According to DFT (r2SCAN), a Zn atom (bonded to 4 O; 2.74 Å from the defect) at interstitial H (charge -1; as H on metal; nearest metals In at 1.8 Å, In at 2.0 Å, Ga at 2.7 Å, Zn at 2.7 Å and Zn at 3.0 Å) in InGaZnO4 in the amorphous phase (remark: not checked against measurements; a learned potential made the glass; usually not the lowest form at this charge; includes a lasting rearrangement of the glass; without the cell's charged background, about 0.2 eV higher per unit of positive charge; with the core hole its sign may differ) has a Zn 1s binding energy shift in the initial-state approximation, relative to the Zn mean in the pristine film of 0.10 eV and an initial-state zinc 1s core-electron binding energy minus that of the same atom without the defect of 0.07 eV. According to transition-state theory on HSE06-D3(BJ)//r²SCAN+rVV10, the reaction O-H* + MoOF4 → O-MoOF3* + HF at a full inhibitor layer of bis(dimethylamino)dimethylsilane (bound by SiMe2(NMe2)2 + H* → SiC4H12N* + C2H7N; 2.1 per nm²), less one molecule per cell, on amorphous SiO2 with 4.1 OH per nm² (1.45 nm² cell, gas at 10 Pa) (remark: not checked against measurements; one patch of a glass that a learned potential made; the reference layer relaxed to a lower form; the slab has a lower form; with estimated vibrations) has a log10 of the net turnover frequency in s⁻¹ at 250 °C, neglecting competing reactions of -1.2, a log10 of the net turnover frequency in s⁻¹ at 400 °C, neglecting competing reactions of -1.0 and a log10 of the net turnover frequency in s⁻¹ at 550 °C, neglecting competing reactions of -0.9.